Calculated properties

SrY$_4$In$_5$(110) (space group P4/mmm, #123), t$_{film}$ = 10.6 Å; DFT-PBEsol; specific surface energy: 0.9 J/m2
Ca$_3$RhCu(100) (space group Pmmn, #59), t$_{film}$ = 12.6 Å; PET-OMAD-S (machine-learned potential); specific surface energy: 0.8 J/m2
La$_4$RuAu(100) (space group C2/c, #15), t$_{film}$ = 8.3 Å; r2SCAN+SOC (remark: doubtful: it includes the strain energy of another functional's geometry); specific surface energy: 0.9 J/m2
YFeCrSi$_2$(100) (space group I$\bar{4}$m2, #119), t$_{film}$ = 5.8 Å; PET-OMat-S (machine-learned potential); specific surface energy: 1.9 J/m2